First-principles data

formula, symmetry, functional, net magnetic moment [μB/atom]
NaPdAlF6, P-31c, r2SCAN meta-GGA, 0.22
rhombohedral KRhO3, R-3, r2SCAN meta-GGA, 0.00